Simulation summary

## LiScI₄ (space group P2/m, #10)
r2SCAN+D3(BJ) results
remark: doubtful
reciprocal of the direction-averaged inverse hole effective mass: 0.946 mₑ

## BaSr₂HfSn₂O₉ (space group P3m1, #156)
DFT (PBEsol) results
remark: doubtful
reciprocal of the direction-averaged inverse hole effective mass: 1.127 mₑ

## Pb2Mg2S3Se (space group R-3m)
DFT (PBEsol) results
remark: doubtful: the gap is so narrow that the bands may be inverted
reciprocal of the direction-averaged inverse hole effective mass: 0.292 mₑ

## SnPt₂Se₆ (space group C2/m, #12)
LMBJ results
reciprocal of the direction-averaged inverse hole effective mass: 0.409 mₑ